HSE06+D3 gives Bi10Te3 (No. 166) a proportion of heat-carrying phonon scattering due to 4-phonon interactions at 300 K (Peierls-Boltzmann equation, HSE06 hybrid functional) of 15.9 % and a phonon mean-free-path at a normalised accumulated thermal conductivity of 0.5 at 300 K (Peierls–Boltzmann equation, HSE06) of 22.5 nm.
r2SCAN+rVV10 predicts that a (010)-oriented GaTeCl surface (No. 58) has a surface energy per unit area of 0.13 J/m².
r2SCANh gives BaCd2O3 (Imm2) a computed band-gap energy of 1.56 eV.
Eliashberg theory (on r2SCAN's linear response, with PBEsol's spin-orbit correction) gives ScPtIn (No. 189) a Sommerfeld coefficient γ (r2SCAN, SOC-corrected where applicable) of 8.54 mJ/(mol K²), an anisotropic Migdal–Eliashberg critical temperature Tc (r²SCAN, SOC-corrected where applicable) of 2.8 K, an electron-phonon interaction constant λ of 0.64, a superconducting transition temperature from isotropic Eliashberg theory of 2.2 K, a superconducting gap variation across the Fermi surface (r2SCAN, SOC-corrected where applicable) of 71 % and a London penetration depth λL in the clean limit of 75 nm.
r2SCAN+rVV10, from the optical spectrum gives Ti2GaN MAX phase an intraband plasma frequency of 3.80 eV.
anisotropic Eliashberg theory in r2SCAN gives Pr3Pt4 (R-3) an anisotropic Eliashberg Tc (r2SCAN) of 0.1 K.
r²SCAN gives Ba3Ag8 (No. 12) a computed band-gap energy of 0.00 eV.
Boltzmann equation in the hybrid HSE06 gives CdBe4Te5 (No. 119) (temperature: 300) an average κL at 300 K (HSE06, BTE) of 12.27 W/mK, a lattice thermal conductivity along the least conductive direction at 300 K (BTE, HSE06) of 6.00 W/mK, a κL,max/κL,min at 300 K (HSE06, BTE) of 2.57, a phonon ⟨Γ/ω⟩ at 300 K (HSE06, BTE) of 0.60 % and an off-diagonal fraction κOD/κL at 300 K from phonon Boltzmann transport at the HSE06 level of 0.68 %.
r2SCAN+rVV10 gives ScInSn (Cmcm) a volume of 22.9 A^3/atom.
r2SCAN+rVV10 predicts that Ba3Rh2In2 (No. 57) has a net magnetization of 0.00 μB/atom.
Boltzmann equation in r2SCAN predicts that dibarium titanate (No. 14) has a Wigner coherence term as a fraction of the total lattice thermal conductivity at 300 K (r2SCAN, Boltzmann transport) of 29.54 %, a r2SCAN anisotropy ratio (max/min) of the lattice thermal conductivity κL at 300 K of 1.49, a minimum over directions of the r2SCAN lattice thermal conductivity (LTC) at 300 K of 1.03 W/mK, a mean relative phonon linewidth at 300 K (r2SCAN) of 4.9 % and an average lattice thermal conductivity at 300 K from the Boltzmann transport equation with r2SCAN of 1.24 W/mK.
r2SCAN+rVV10 gives irarsite (IrAsS) (No. 198) a net magnetization of 0.00 μB/atom.
r²SCAN predicts that BaMg2O3 (Immm) has a r2SCAN phonon thermal conductivity in the a direction at 300 K from Boltzmann transport theory of 9.56 W/mK, a b-axis lattice thermal conductivity at 300 K from the Boltzmann transport equation with r2SCAN of 11.14 W/mK, a c-axis κ_lat at 300 K from first-principles Boltzmann transport (r²SCAN) of 7.90 W/mK, a r2SCAN BTE mean free path Λ50 at 50% thermal conductivity accumulation at 300 K of 12.0 nm, a lattice contribution to the thermal conductivity at 300 K (directional average, single isotope per element, r2SCAN + BTE) of 9.73 W/mK and a proportion of heat-carrying phonon scattering due to four-phonon interactions in an r2SCAN BTE calculation at 300 K of 7.3 %.
r2SCAN+U predicts that Ba2Co(SO3)3 (No. 2) has a MFP above which phonons contribute half of κL at 300 K from the Boltzmann transport equation with r²SCAN+U of 17.5 nm and a relative weight of four-phonon processes in the scattering of heat-conducting phonons at 300 K (r2SCAN+U Boltzmann transport) of 18.8 %.
r2SCAN+DMFT at 600 K with no U on the anions predicts that hexavanadium tridecaoxide (No. 12) has an optical spectral weight ratio SW_DMFT/SW_band (0.5 eV cutoff) of 49 %, a T_vis of a 10 nm metal film from DMFT of 81 %, an α_sol (flat metal surface, DMFT) of 76 %, an absorption coefficient at a wavelength of 633 nm from dynamical mean-field theory of 14.4 per μm, a 633 nm optical reflectivity within DMFT of 15 % and a paramagnetic band gap in the DMFT optical calculation of 0.0 eV. As measured, V6O13 (phase not stated) has a band gap of 0.12 eV (100 K, insulating phase, approximate, angle-integrated photoemission gap, soft X-ray photoemission).
HSE predicts that SrPrVO4 (I4mm) (remark: 4f moments left out) has a largest atomic magnetic moment of 1.43 Bohr magnetons, a magnetization of 0.00 T and a lowest energy among non-FM spin configurations, referenced to FM of -69 meV per magnetic atom.
r2SCAN+rVV10 gives Sr3Nb2O8 (No. 148) an enthalpy of formation of -3.19 eV atom⁻¹.
HSE gives La3WO7 (No. 62) a largest atomic magnetic moment of 0.40 Bohr magnetons, a magnetization of 0.07 T and a lowest energy among non-FM spin configurations, referenced to FM of 9 meV per magnetic atom.
r2SCAN+rVV10 predicts that a (10-10)-oriented Zn3Al2SeS5 surface (No. 146) has a surface energy per unit area of 0.74 J/m².
r²SCAN predicts that a (100)-oriented Nb3In surface (No. 223) has a surface energy per unit area of 1.98 J/m².
r2SCAN+rVV10 predicts that Y3Pd2Au3 (P4/mmm) has a shear modulus G of 39 GPa and a Young's modulus of 105 GPa.
r2SCAN with the gap of HSE06, with independent particles gives SrSi4O9 (No. 150) a max. principal optical refractive index extrapolated to zero photon energy of 1.65 and an effective single-oscillator energy of 14.2 eV.
r²SCAN predicts that Y2ZrO5 (No. 62) (temperature: 300) has a c-axis κ_lat at 300 K from first-principles Boltzmann transport (r²SCAN) of 4.34 W/mK.
r²SCAN predicts that the (001) surface of TiNi6Ga (P4/mmm) has a surface energy per unit area of 2.23 J/m².